Within DFT (r2SCAN), F_O in a-InGaZnO4 (O site originally coordinated by Zn (1.97 Å) and three In (2.06, 2.20, 2.21 Å), E_F at the CBM, referenced to ½F2 and ½O2) (remark: a learned potential made the glass; not checked against measurements; one site in one model; the ion has left its site, so it's more like an interstitial near a neutral vacancy) is found to have a formation energy in charge state -1 of -0.22 eV.